Simulation summary

Formula, Symmetry, System, Method, Remark, Surface energy per unit area [J m⁻²]
intermetallic FeAl6, Cmcm, "(1 1 1) surface, spin-unpolarized", r2SCAN, -, 1.18
Eu2SiS4 (europium thiosilicate), P2_1/m, (1 0 -1) surface, r2SCAN, -, 0.36
intermetallic Sc3Fe8Al, R3m, (0001) surface, r2SCAN, -, 1.88
Ag2MgGaF7, Imma, (011) surface, r2SCAN, may be polar, 0.74
SnHg7Cs16I8Br24, Cm, (0 0 1) surface, r2SCAN, -, 0.07
SiSe2, Ibam, (100) surface, r²SCAN+rVV10, -, 0.14
Ba6PtTi5O18, P3m1, (01-12) surface, r2SCAN, may be polar, 1.29
niobium osmium boride (Nb2OsB2), P4/mnc, (1 1 0) surface, r2SCAN, -, 3.14
Zr3GeO8, I-42m, (105) surface, r2SCAN, -, 1.57
chalcopyrite MgSiN2, I-42d, (101) surface, r2SCAN, -, 2.71
Mg7Zn16GeS24, Pm, (010) surface, r2SCAN, -, 0.43
Zn2Al3CrO8, R-3m, (01-12) surface, r2SCAN, may be polar, 2.03
A15 V3As, -, (2 1 0) surface, PBEsol, -, 2.61
intermetallic Zr2Be2In, P4/mbm, (2 1 0) surface, r2SCAN, -, 2.06
lanthanum scandium aluminum nitride (LaSc11Al12N24), Pm, (1 3 -1) surface, r2SCAN, -, 1.60
BaAg2GeTe4, I-42m, (301) surface, r2SCAN, perhaps lowered by a distortion, 0.32